First-principles data

Q: What does r²SCAN on HSE06 geometries give for a Mn-on-Hf substitution in zircon-type hafnium(IV) silicate (charge +1, spin 2, about Cs symmetry, nucleus: Mn with 6 O at 1.89 to 2.10 Å, part of the defect and with the most spin) (remark: the ground state is unsure)?
A: The spin-up minus spin-down electron count in the atom's Voronoi cell is 2.950 electrons.

Task: estimate the r²SCAN on HSE06 geometries result for a Pt-on-Ga substitution in gallium monoarsenide (charge 0, spin 3/2, about Td symmetry, nucleus: Pt with 4 As at 2.44 Å, part of the defect and with the most spin) (remark: the ground state is unsure).
Answer: spin-up minus spin-down electron count in the atom's Voronoi cell 0.936 electrons